{"formula": "Sr3AlAs3(201) surface", "sg": "Cmce, no. 64", "case": "Sr-terminated, with As, Sr, As, Al, Sr, As and Sr beneath, from the bulk band edges", "xc": "HSE06", "CBM depth below vacuum [eV]": 2.06}
{"formula": "CaGa2Se4", "sg": "Fddd, no. 70", "case": "substitutional vanadium on the Ga site, site 32h at 0.08 0.3 0.25", "xc": "r2SCAN with HSE06 band edges", "emission FWHM at 300 K for hole capture in charge state -1 [eV]": 0.35}
{"formula": "Cu3Sn(111) surface", "sg": "Pm-3m, no. 221", "case": "Cu3Sn-terminated, with Cu3Sn beneath", "xc": "r2SCAN", "γ_surf [J/m^2]": 0.78}
{"formula": "SrCl2·2H2O(001) surface", "sg": "C2/c, no. 15", "case": "H-terminated, with O and H beneath", "xc": "r2SCAN+rVV10", "direction-averaged surface stress (tensile positive) [N/m]": 0.3}
{"formula": "CuMg2GaS4", "sg": "I-42m, no. 121", "case": "Mg-on-Ga antisite (MgGa), in the growth that favours it most", "xc": "r2SCAN with HSE06 band edges", "remark": "further charges may be stable", "formation energy in the 0 charge state with the Fermi level at the valence band maximum [eV]": 1.01, "formation energy in the -1 charge state with the Fermi level at the valence band maximum [eV]": 1.69}
{"formula": "α-Zn2V2O7", "case": "substitutional Al on the Zn site (Al_Zn)", "xc": "r2SCAN with HSE06 band edges", "remark": "further charges may be stable", "charge-state transition level (+/0) referenced to the VBM [eV]": 3.21, "charge-state transition level (+/0) under the CBM [eV]": 0.83}
{"formula": "Zr10Si7(0001) surface", "sg": "P-31m, no. 162", "case": "terminated by a half layer of Zr, with Zr3Si3 beneath", "xc": "r2SCAN", "electron work function [eV]": 3.18}
{"formula": "PdTiO4", "sg": "I4_1md, no. 109", "case": "O vacancy (VO), site 8b at 0 0.3 0.5", "xc": "HSE06", "remark": "further charges may be stable", "charge-state transition level (+/0) referenced to the VBM [eV]": 1.40, "charge-state transition level (+/0) under the CBM [eV]": 0.76}
{"formula": "In2BiSb(110) surface", "sg": "I-42d, no. 122", "case": "In2BiSb-terminated, with In2BiSb beneath", "xc": "r2SCAN+rVV10", "surface relaxation Δz of the outer In atoms (relative to the slab center, outward positive) [Å]": -0.59, "surface relaxation Δz of the outer Bi atoms (relative to the slab center, outward positive) [Å]": 0.36, "surface relaxation Δz of the outer Sb atoms (relative to the slab center, outward positive) [Å]": 0.29}
{"formula": "C13H9ClCu2N4", "sg": "P-1, no. 2", "xc": "HSE06", "computed 1L band gap [eV]": 2.86}
{"formula": "wurtzite ZnO", "sg": "P6_3mc, no. 186", "case": "substitutional Mg on the Zn site neighboring an O vacancy (MgZn–VO)", "xc": "r2SCAN", "charge-state transition level (2+/0) referenced to the VBM [eV]": 0.80}
{"formula": "RbPt2S3", "sg": "R-3m, no. 166", "case": "substitutional Br on the S site (BrS)", "xc": "r2SCAN with HSE06 band edges", "ZPL energy for hole capture by the 0 charge state [eV]": 1.23, "reorganization energy for hole capture by the q = 0 defect [eV]": 0.47, "⟨ħω⟩ (h⁺ capture, initial q = 0) [meV]": 23, "HR factor S, lower limit (h⁺ capture, charge state 0)": 20.3, "crossing-point barrier for nonradiative multiphonon hole capture by the center in charge state 0 [eV]": 0.30, "Eem (radiative h⁺ capture, initial charge 0) [eV]": 0.75}
{"formula": "rutile TiO2", "sg": "P4_2/mnm, no. 136", "case": "substitutional F on the O site neighboring a Ti vacancy (FO–VTi)", "xc": "r2SCAN", "remark": "sensitive to the host's soft mode; the host may rearrange around F_O–v_Ti(+1); the host may rearrange around F_O–v_Ti(0); F_O–v_Ti can rearrange into a lower defect", "metastable charge-state transition level (+/0) referenced to the VBM [eV]": 0.60}
{"formula": "stannite-type Cu2MgSnS4", "case": "samarium replacing copper", "xc": "HSE06", "remark": "further charges may be stable; 4f levels left out", "charge-state transition level (2+/0) referenced to the VBM [eV]": 0.95, "charge-state transition level (2+/0) under the CBM [eV]": 0.53}
{"formula": "Nd3FeGaSe7", "sg": "P63", "case": "(10-10) surface, ending in half a plane of Fe over Se, Se, Se, Nd, Nd, Se, GaSe, Nd, Se, Se, Se, Se, Nd, GaSe, Se, Nd, Nd, Se, Se, Se, 2 Fe and Se, from the bulk band edges", "xc": "r2SCAN", "remark": "4f levels left out", "CBM depth below vacuum [eV]": 4.31}
{"formula": "CdGeN2", "sg": "Pna21", "case": "(010) surface, ending in N over CdGe, from the bulk band edges", "xc": "r2SCAN", "E_vac − E_VBM [eV]": 6.12}